HfO2 (Pca21), vacancy of Hf, net spin 1 μB at charge -1 and 0 μB at charge -2 by HISS -> mass-weighted atomic displacement between the relaxed -1 and -2 charge states 2.96 amu^½ Å, maximum displacement of any atom between the q = -1 and q = -2 geometries 0.23 Å